| Compound | Space group | Case | Functional | Remark | Griffith K_Ic for the least tough crack-front direction [MPa m^0.5] | Griffith fracture toughness K_Ic (max. over crack front orientations) [MPa m^0.5] |
|---|---|---|---|---|---|---|
| cubic PbSe | Fm-3m | mode I cleavage on (100) | DFT (r2SCAN) | this method missed its lab check; leaves out plastic flow and lattice trapping | 0.203 | 0.206 |
| hexagonal Ti | P6_3/mmc | mode I cleavage on (11-20) | DFT (r2SCAN) | this method missed its lab check; a lower magnetic state may have been missed; in r2SCAN the structure is unstable, or nearly so, even before it's strained; r2SCAN probably overstates the clean faces' magnetism; leaves out plastic flow and lattice trapping | 0.78 | 0.80 |